rev-vdW-DF2//r2SCAN+rVV10 gives the reaction Al(CO)* + 3 F* → Al vacancy + AlF3(CO)(g) at a top Al atom (originally bonded to 5 F) on amorphous AlF3 (1.39 nm² cell) (remark: not checked against measurements; a state may be metastable; one site of one small amorphous model) a desorption energy of the etch product of 3.17 eV.

RPBE//r2SCAN+rVV10 gives the reaction Zr(Me2amd)3* + F* → Zr vacancy + ZrF(Me2amd)3(g) (Me2amd = N,N'-dimethylacetamidinate) at a top Zr atom (originally bonded to 6 F; already out on the surface, 6.4 Å from its lattice site) on fluorinated monoclinic ZrO2(-111), with 18.0 F per nm² (in a rebuilt form of the surface, 1.33 nm² cell) (remark: not checked against measurements; the surface has many rebuilt forms, and lower ones may exist; the surface is metastable, as it has a lower form) a desorption energy of the etch product of -0.13 eV.

rev-vdW-DF2//r2SCAN+rVV10 gives the reaction Mg(CF3COO)* + F* → Mg vacancy + MgF(CF3COO)(g) at a top Mg atom (originally bonded to 5 F) on MgF$_2$ (110) (1.58 nm^2 surface supercell) (remark: not checked against measurements) a desorption energy of the etch product of 5.40 eV.

RPBE//r2SCAN+rVV10 predicts that the reaction Sn(C2H5)3* + F* → Sn vacancy + SnF(C2H5)3(g) at a top Sn atom (originally bonded to 6 F) on SnF$_4$ (001) (1.65 nm^2 surface supercell) (remark: not checked against measurements; a state may be metastable) has a desorption energy of the etch product of 0.87 eV.

r2SCAN+rVV10 gives the reaction Cu(NH2)2* → Cu vacancy + Cu(NH2)2(g) at a top Cu atom (originally bonded to 4 Cl) on CuCl$_2$ (001) (1.67 nm^2 surface supercell) (remark: not checked against measurements; a lower magnetic state may exist; another spin state is close in energy; its electronic state is in doubt) a desorption energy of the etch product of 3.72 eV.

ωB97M-V//r2SCAN+rVV10 gives the reaction Pb(py)* + 2 F* → Pb vacancy + PbF2(py)(g) (py = pyridine) at a top Pb atom (originally bonded to 7 F) on β-PbF$_2$ (111) surface (1.35 nm^2 surface supercell) (remark: not checked against measurements; the vacancy's form may be peculiar to r2SCAN+rVV10) a desorption energy of the etch product of 2.58 eV.

rev-vdW-DF2//r2SCAN+rVV10 predicts that the reaction Hf(acac)4* → Hf vacancy + Hf(acac)4(g) at a top Hf atom (originally bonded to 6 F) on amorphous-state HfOF$_2$ (1.39 nm^2 surface supercell) (remark: not checked against measurements; a state may be metastable; crowded by its periodic images; one site of one small amorphous model) has a desorption energy of the etch product of 2.35 eV.

r2SCAN+rVV10 predicts that the reaction Ni(THF)* + 2 Cl* → NiCl2(THF)(g) at the added Ni atom (originally bonded to 4 Cl) on NiCl$_2$ (10$\bar{1}$4) with one NiCl$_2$ unit added (1.44 nm^2 surface supercell) (remark: not checked against measurements) has a desorption energy of the etch product of 1.87 eV.

HSE06-D3(BJ)//r2SCAN+rVV10 predicts that the reaction In(CF3COO)3* → In vacancy + In(CF3COO)3(g) at a top In atom (originally bonded to 6 F) on InF$_3$ (01$\bar{1}$2) (1.17 nm^2 surface supercell) (remark: not checked against measurements; a state may be metastable) has a desorption energy of the etch product of 3.66 eV.

r2SCAN+rVV10 gives the reaction Co(Me2amd)* + Cl* → CoCl(Me2amd)(g) (Me2amd = N,N'-dimethylacetamidinate) at the added Co atom (originally bonded to 4 Cl) on CoCl$_2$ (10$\bar{1}$4) with one CoCl$_2$ unit added (1.49 nm^2 surface supercell) (remark: not checked against measurements; another spin state is close in energy) a desorption energy of the etch product of 2.00 eV.

RPBE//r2SCAN+rVV10 gives the reaction Al(CH3COO)3* → Al vacancy + Al(CH3COO)3(g) at a top Al atom (originally bonded to 3 F and 3 O) on fluorinated α-Al$_2$O$_3$(0001) with 10.2 F/nm² (on a reconstructed surface, cell area 1.37 nm²) (remark: not checked against measurements; the surface has many rebuilt forms, and lower ones may exist) a desorption energy of the etch product of 2.94 eV.

rev-vdW-DF2//r2SCAN+rVV10 predicts that the reaction Pd(DME)* + 2 Cl* → Pd vacancy + PdCl2(DME)(g) (DME = 1,2-dimethoxyethane) at a top Pd atom (originally bonded to 4 Cl) on (110)-oriented α-PdCl$_2$ (1.55 nm^2 surface supercell) (remark: not checked against measurements; a state may be metastable) has a desorption energy of the etch product of 2.62 eV.

RPBE//r2SCAN+rVV10 predicts that the reaction Ni(hfac)* → Ni(hfac)(g) at the added Ni atom (originally bonded to 3 Ni) on Ni(111) with an adatom (1.30 nm^2 surface supercell) (remark: not checked against measurements) has a desorption energy of the etch product of 0.23 eV.

rev-vdW-DF2//r2SCAN+rVV10 gives the reaction YH* + 2 F* → Y vacancy + YHF2(g) at a top Y atom (originally bonded to 3 O and 3 F) on F-terminated bixbyite Y$_2$O$_3$(111) (3.1 F nm⁻²) (1.94 nm^2 surface supercell) (remark: not checked against measurements) a desorption energy of the etch product of 7.85 eV.

RPBE//r2SCAN+rVV10 predicts that the reaction Ga(acnac)3* → Ga vacancy + Ga(acnac)3(g) (acnac = 4-iminopent-2-en-2-olate) at a top Ga atom (originally bonded to 5 F) on 5-fold site on the GaF$_3$(01$\bar{1}$2) surface (2.01 nm^2 surface supercell) (remark: not checked against measurements; a state may be metastable) has a desorption energy of the etch product of 0.20 eV.

r2SCAN+rVV10 gives the reaction Hf(OiPr)4* → Hf vacancy + Hf(OiPr)4(g) at a top Hf atom (originally bonded to 6 F) on HfF4(100) (1.52 nm² cell) (remark: not checked against measurements; a state may be metastable) a desorption energy of the etch product of 4.34 eV.